compound, space group, system, functional, result
ordered RhGe₀.₅Si₀.₅, "Pmn2₁, orthorhombic", -, PET-OMat-S (machine-learned potential), mean atomic volume 15 Å^3/atom
HfSSe, "P3m1, trigonal", "2D sheet, 3 layers thick", PET-OMat-S+D3(BJ) (machine-learned potential), energy of cleavage 0.4 J m-2
tetragonal tungsten disilicide (1 0 1) surface, -, 8.9 Å thick, DFT-PBEsol, electronic density of states near the Fermi level (within about 0.2 eV) 0.442 states/eV per atom
Cu₄ZnHgSi₂Se₈, "C2, monoclinic", -, DFT-PBEsol, calculated band-gap energy 0.2 eV